Task: estimate the optB88-vdW//rev-vdW-DF2 result for SiFI2* → SiI2* + F* on Co/Si-terminated CoSi2(110) (remark: not checked against measurements; an adsorbate has partly split).
Answer: Δ_rE for separately adsorbed species 0.28 eV

Task: estimate the r2SCAN+rVV10 result for a C atom (bonded to 2 H, N and C, and to Mo of the surface) of intact adsorbed Hf(NEt2)4 on uncovered (110) face of molybdenum (coverage 0.65 per nm²).
Answer: C–H bond length 1.12 Å, C–N bond length 1.47 Å, C-C bond distance 1.53 Å, r(C_ads–Mo_surf) 2.66 Å and height h above the top non-H atom of the adsorbate-free slab 2.6 Å

Q: What does r2SCAN+rVV10 give for GeH4 on hydroxylated wurtzite ZnO(0001) (5.6 bridging OH/nm²) (coverage 0.92 per nm², intact) (remark: the slab has an unscreened polarization field)?
A: The deformation energy of the substrate is 0.01 eV, the adsorbate contribution to the deformation energy is 0.00 eV, the adsorbate-surface interaction energy E_int at the adsorbed geometry is -0.40 eV, the nonlocal dispersion contribution to the adsorption energy is -0.20 eV, the ZPE change on adsorption is 0.03 eV and the highest harmonic vibrational frequency of the adsorbate is 2155 cm^-1.

Task: estimate the B3LYP-D4/C-PCM result for TS3, acid (H3O⁺) hydrolysis of the Si-N bond of SiF3-NHSiH3 (SiN_x cluster), aq. (2 further explicit waters, etchant at 1 mol/L, associative path; at this point: Si-O forms).
Answer: Si–N distance to the leaving group 1.887 Å, abs(ν_imag) 61 cm^-1, Si-O distance (forming bond) 3.041 Å and angle between the incoming and leaving groups at the reaction center 65 degrees

Q: What does HSE06 (partly with r2SCAN force constants) + T-matrix and Boltzmann transport give for Fe_Sn in cassiterite (SnO2) (charge -1, 5 unpaired electrons, no free-carrier scattering, 1e20 defects/cm³) (remark: the same calculation in r2SCAN missed its lab check on dopants that give free carriers; the defect's scattering is probably a little low; leaves out scattering by the defect's spin or reorientation)?
A: The average inverse phonon lifetime due to defects at 1.5 THz is 0.35 ns⁻¹, the average inverse phonon lifetime due to defects at 2 THz is 1.1 ns⁻¹, the average inverse phonon lifetime due to defects at 3 THz is 6.5 ns⁻¹, the average inverse phonon lifetime due to defects at 4 THz is 26 ns⁻¹, the average inverse phonon lifetime due to defects at 6 THz is 17 ns⁻¹ and the average inverse phonon lifetime due to defects at 8 THz is 20 ns⁻¹.

Task: estimate the r2SCAN+rVV10 result for the reaction Ti-O + HCl → Ti-Cl + H-O of one molecule with one Ti-O bond in glassy TiO2 (at one 1.92 Å bond picked for a low transition state, with the attacked Ti bonded to 5 O, and the leaving O to 3 Ti at angles of 101° and 131° to the bond, with the molecule beside it, before it reacts) (remark: a learned potential made the glass).
Answer: distance of the departing oxygen atom from the attacked titanium atom 1.97 Å, distance from the molecule-derived Cl to the attacked Ti site 3.18 Å, interatomic distance between the reacting molecule's Cl and the migrating H 1.32 Å and d(O_leaving–H_transferred) 1.76 Å

Task: estimate the DFT (r2SCAN) result for Zr at the Σ3 symmetric tilt boundary with (111) boundary plane and [1-10] tilt axis in fcc Rh (substituting for Rh 2.2 Å from the boundary plane, one solute atom per 0.75 nm²) (remark: this method missed its lab check).
Answer: dopant or impurity segregation energy, bulk Rh substitutional site as zero (negative if trapped) -0.10 eV

Task: estimate the r2SCAN+rVV10 result for a Si atom (bonded to 3 H, and to 2 Ti of the surface) of intact adsorbed SiH3 on pristine TiN(100) (coverage 0.86 per nm²).
Answer: minimum Si–H bond length 1.51 Å, longest Si–H bond length 1.57 Å, shortest Si–Ti bond length to the surface 2.64 Å, maximum bond length r_max(Si–Ti_surf) 3.03 Å and height h above the top non-H atom of the adsorbate-free slab 2.4 Å